Calculated properties

Experiment gives WO3 (P21/c) a band gap of 2.8 eV (n-type). r2SCAN+rVV10 predicts that cubic WO3 has a calculated bandgap of 0.9 eV. r2SCAN+rVV10 gives ordered W0.5Mo0.5Se0.75Te1.25 in Pm (+0.75% biaxial strain in the (001) plane) a DOS within ~0.4 eV of E_F of 0.259 states/eV per atom. r²SCAN predicts that Ni3Sn in Fm-3m has a DOS within ~0.2 eV of E_F of 0.668 states/eV per atom and a mean Fermi speed of 4.936 10⁵ m/s. r²SCAN predicts that Sn2PbBaO6 in Cm has a ρ_calc of 8.087 g/cm^3, an average nearest-neighbor distance of 2.166 Å, a lattice parameter a of 5.839 Å, a unit-cell parameter b of 5.806 Å, a lattice parameter c of 8.213 Å and an angle β between the conventional lattice vectors a and c of 90.00 °. LDA predicts that ordered LiTa0.5Nb0.5O3 in R-3 (+2.4% uniaxial strain along [0001]) has an elastic strain energy of 3.993 meV/atom and an axial stress under uniaxial loading (tensile positive) of 5.589 GPa. GGA-PBE gives Zn2MgO3 in Imm2 (+1% uniaxial strain along [010]) a conduction-band effective mass of 0.22 m_0. r²SCAN gives ordered W0.75Mo0.25Ge0.25Si1.75 in Pm (-1% biaxial strain in the (010) plane) a longest Ge–neighbour distance in the first coordination sphere of 2.647 Å and an out-of-plane strain normal to (010) of 0.352 %. LDA predicts that anti-CdI2-type Ta2C (-1.5% biaxial strain in the (0001) plane) (remark: doubtful: the k-mesh, or the interpolation on it, may be too coarse) has a DOS within ~0.2 eV of E_F of 0.223 states/eV per atom and a mean Fermi speed of 3.909 10⁵ m/s.